We ran r2SCAN+rVV10//rev-vdW-DF2 on NH3* on Al/Rh-terminated RhAl(110) (remark: the same calculation in rev-vdW-DF2 missed its lab check) and found that its adsorption energy (negative if bound) is -1.01 eV.

We ran r2SCAN with HSE06 band edges on Sb replacing Al in YAG (YAG) in Ia-3d (16a site, CN = 6 (O), d_avg = 1.92 Å) (remark: a further charge may be stable) and found that its highest stable charge is 2 e and its lowest stable charge is 0.00 e.

When a free-standing (010) film of 6 cation layers cut from monoclinic (P21/c) Hf0.5Zr0.5O2 (Hf and Zr in alternate planes, with 1 H2O taken up on each face per 27 Å² cell) is calculated with r2SCAN+rVV10 (remark: not checked against measurements), the energy relative to the bulk monoclinic (P21/c) phase and free H2O at 0 K is 218.3 meV per cation.

We ran B3LYP-D4/C-PCM with no outer waters on [Sb(OH)2(H2O)2]⁺ in aqueous solution (singlet, see-saw structure) and found that its O-H bond length of the most positive H is 0.974 Å, its zero-point energy is 193.8 kJ/mol and its coordination number of Sb is 4.